{"formula": "ZrNbNiP", "sg": "P21/m", "case": "neutral Ni on the Zr site, vs. pure elements, 32 atoms/cell", "xc": "HSE", "remark": "doubtful: it includes the strain energy of another functional's geometry", "E_form [eV]": 2.83}
{"formula": "YNi3Zn2", "sg": "Cmmm", "case": "neutral O interstitial, 36-atom cell", "xc": "r²SCAN", "electronic density of states near the Fermi level (within about 0.4 eV) [states/eV per atom]": 0.588}
{"formula": "Ba2MgGa7", "sg": "P-4m2", "xc": "MACE-MPA-0 (machine-learned potential)", "G_Hill [GPa]": 27.36, "modulus of elasticity (Hill average) [GPa]": 67.57, "single-crystal elastic constant C11 [GPa]": 73.46, "single-crystal elastic constant C12 [GPa]": 21.10, "single-crystal elastic constant C13 [GPa]": 31.71, "single-crystal elastic constant C33 [GPa]": 66.62}
{"formula": "TaAu4", "sg": "I4/mmm", "case": "(1 1 0) surface, t_film = 8.2 Å", "xc": "r²SCAN+D3(BJ)", "surface energy per unit area [J m⁻²]": 1.88}
{"formula": "MgSnFeF6", "sg": "C2", "case": "neutral F vacancy (site 1 of 3), 27-atom cell, from the pure elements", "xc": "HSE", "remark": "doubtful: it includes the strain energy of another functional's geometry", "E_form [eV]": 5.30}
{"formula": "Au", "sg": "Im-3m", "xc": "TPSS", "electronic density of states near the Fermi level (within about 0.4 eV) [states/eV per atom]": 0.282}
{"formula": "BaSrV4Mo2O16", "sg": "C2/m", "xc": "HSE", "remark": "doubtful: it includes the strain energy of another functional's geometry", "BaV2MoO8–SrV2MoO8 mixing energy (P-3m1 endmembers as reference) [meV per atom]": 1.475}
{"formula": "cubic Nb3Sn", "case": "Zn incorporated on the Sn sublattice, 1 in every 8 substituted", "xc": "MS2", "remark": "doubtful: it includes the strain energy of another functional's geometry", "ΔE_sub [eV]": 1.43}
{"formula": "La3RhAu", "case": "(110) slab, about 12 Å thick, orientation given in the ordered crystal's axes, with cerium in place of the outermost lanthanum", "xc": "GGA-PBEsol", "work function Φ [eV]": 2.99}
{"formula": "Ba2Ca2PBiO", "sg": "I4mm", "xc": "DD-r²SCANH", "calculated largest energy gap near the Fermi level [eV]": 1.231, "calculated energy separation between the highest filled and lowest empty states [eV]": 1.231}
{"formula": "Sc5HfCu4", "sg": "P4/mmm", "xc": "r²SCAN", "electronic density of states near the Fermi level (within about 0.4 eV) [states/eV per atom]": 0.842}
{"formula": "Ag6Al", "sg": "R-3", "xc": "DFT-LDA", "electronic density of states near the Fermi level (within about 0.2 eV) [states/eV per atom]": 0.310}
{"formula": "Ag3Cu4", "sg": "I4/mmm", "case": "(1 0 0) surface, t_film = 5.7 Å", "xc": "DFT-LDA", "remark": "doubtful: the cells may differ in a second way, such as a distortion that only some of them made, so their differences needn't come from the stated change", "work function Φ [eV]": 4.50}
{"formula": "CaAl2Si2-type BaMg2As2", "sg": "P-3m1", "case": "(11-20) surface, 13.4 Å film", "xc": "DFT-LDA", "IP [eV]": 3.94}
{"formula": "TaW2MoAs6", "sg": "Cm", "case": "neutral Ta on the W site (6-fold site), vs. pure elements, 30 atoms/cell", "xc": "PET-OMAD-S (machine-learned potential)", "E_form [eV]": -0.55}
{"formula": "Mg4Pt5Al", "sg": "P4/mmm", "xc": "v2-sregTM", "electronic density of states near the Fermi level (within about 0.2 eV) [states/eV per atom]": 0.271}
{"formula": "ZrSn2S2Se4", "sg": "Cm", "xc": "HSE06+D3", "calculated band gap Eg [eV]": 1.01}
{"formula": "Y4Al3GaO12", "sg": "P-1", "xc": "r²SCAN", "YGaO3–YAlO3 mixing energy (Pnma endmembers as reference) [meV per atom]": 5.053}
{"formula": "orthorhombic perovskite CaTiO3", "case": "Co incorporated on the Ca sublattice, 1 in every 8 substituted", "xc": "HSE", "remark": "doubtful: it includes the strain energy of another functional's geometry", "ΔE_sub [eV]": 4.16}
{"formula": "CaPdBi", "sg": "F-43m", "case": "(1 1 0) surface, t_film = 7.1 Å", "xc": "r²SCAN", "work function Φ [eV]": 3.66}
{"formula": "AcTlSe2", "sg": "R-3m", "case": "(11-20) surface, t_film = 9.0 Å", "xc": "sX-LDA", "remark": "doubtful: it includes the strain energy of another functional's geometry", "surface energy per unit area [J m⁻²]": 0.63}
{"formula": "Co6Mg3AlSi2", "sg": "Immm", "xc": "r²SCAN", "compression modulus [GPa]": 175}
{"formula": "AuIn6Bi2", "sg": "P2/m", "case": "(1 1 0) surface, t_film = 7.6 Å", "xc": "WC", "electronic density of states near the Fermi level (within about 0.2 eV) [states/eV per atom]": 0.384}
{"formula": "Rh2Zn4GeSi", "sg": "P-6m2", "case": "Pt incorporated on the Rh sublattice (next to 3 Ge and 8 Zn), 1 in every 8 substituted", "xc": "BLYP", "electronic density of states near the Fermi level (within about 0.4 eV) [states/eV per atom]": 0.188}